{"formula": "tetragonal GaTi₃", "sg": "I4/mmm, No. 139", "case": "+2% equibiaxial strain in (001)", "xc": "PET-OMat-S (machine-learned potential)", "E_strain [meV/atom]": 6.504, "average in-plane normal stress (+ tensile, − compressive) [GPa]": 3.148}